First-principles data

In experiments on CuAl0.5Ga0.5Se2 (alloy), the band gap is 2.21 eV (single crystal, 10 K, from A exciton series, wavelength-modulated reflectivity). Within DFT-HSE06, Cu2GaAlSe4 (I-4) is found to have a calculated band gap Eg of 1.8 eV.
Within DFT-r2SCAN, tetragonal HfTiCu (I4mm) is found to have a DOS at the Fermi level (SOC included) of 0.48 per eV per atom and a SOC-corrected cohesive energy of 4.97 eV per atom.
Within r2SCAN+rVV10, monoclinic RbScInTe3 (P2_1/m) is found to have a formation energy from the elements of -1.1 eV per atom.
monoclinic Tl3Nd2NpS6 (C2/m) was studied in r2SCAN+rVV10, where its b-axis hole effective mass equals 3.4 m₀ and its hole effective mass mh* at 4° from [100] equals 6.7 m₀.
Within r2SCAN+U+rVV10, trigonal Ni3O(OH)4 (P-3m1) is found to have a magnetic moment per atom of 0.0 μB/atom.
Within DFT-r2SCAN, tetragonal Tl2AgF6 (P4_2/mnm) is found to have a thallium 6s density of states at the Fermi energy per eV per thallium atom of 0.33, a thallium 6p density of states at the Fermi energy per eV per thallium atom of 0.040, a silver 4d density of states at the Fermi energy per eV per silver atom of 0.059 and a fluorine 2p density of states at the Fermi energy per eV per fluorine atom of 0.068.
tetragonal Fe3Rh2Pd (P4/mmm) was studied in DFT-r2SCAN, where its optical dielectric constant (real part, 633 nm) equals 1.5 and its imaginary dielectric function ε2(633 nm) equals 24.
C4H10ClNO2 (P21/c) was studied in r2SCAN+rVV10, where its Vzz at the N nucleus equals 2.63 ×10²¹ V/m², its EFG asymmetry parameter η at the N site equals 0.11, its abs(CQ) for N equals 1.30 MHz, its frequency of the uppermost N NQR line equals 1.01 MHz, its Vzz at the Cl nucleus equals 2.58 ×10²¹ V/m² and its EFG asymmetry parameter η at the Cl site equals 0.65.